Calculated properties

Crystal  Space group  Case  Theory  Remark  Result  lab value
CaCl2-type TiO2  Pnnm  biaxially strained by -1.5% in the (100) plane  HSEsol  -  calculated maximum gap around the Fermi energy 3.370 eV; calculated HOMO-LUMO gap 3.370 eV  TiO2 (TiO2(B)): band gap 3.0 eV (n-type)
AlB2-type LuB2  P6/mmm  (11-20) surface, 8.0 Å film  DFT (PBEsol)  -  E_surf 2.8 J/m²  -
orthorhombic Ta2NbN3  Pmm2  neutral nitrogen vacancy (site 2 of 4), 24-atom simulation cell, with respect to the elemental phases  DFT (PBEsol)  -  defect formation enthalpy ΔHf 3.8 eV  -
rhombohedral LiAsF6  R-3  tin substitutional on arsenic, substitution level 1/4  DFT (PBE)  -  calculated maximum gap around the Fermi energy 5.101 eV; calculated HOMO-LUMO gap 0.000 eV  -
monoclinic InGaAl2As2Sb2  Pm  with +1.2% equibiaxial strain parallel to (001) in the ordered crystal's frame  DFT (PBE)  -  cell length a 7.455 Å; lattice parameter b 4.358 Å; c 7.550 Å  -
trigonal GaAlNAs  P3m1  -  r2SCAN+rVV10  -  electronic density of states near the Fermi level (within about 0.4 eV) 0.114 states/eV per atom  -
tetragonal CuSnO2  P4mm  -  DFT-LDA  -  volume per atom 14 Å³ per atom  -
monoclinic TiW (001) surface  P2_1/m  film thickness 15.4 Å  DFT (PBE)  -  work function φ 2.7 eV  -
monoclinic TaVNb2O10  Pm  -  DFT (PBE)  -  CBM effective mass 1.69 m0  -
monoclinic NaLiAl2O4  C2/m  -  HSE06@PBE  -  calculated smallest direct gap 7.437 eV  -
monoclinic Hg3BiSbS2Cl8  Cm  -  SCAN  doubtful: it includes the strain energy of another functional's geometry  formation energy per atom -0.8 eV atom⁻¹  -
rock-salt SnTe (001) surface  -  film thickness 12.8 Å  HSEsol  doubtful: the step to a band edge, which was taken from another method's bands, may not hold here  valence band maximum below the vacuum level 4.5 eV  -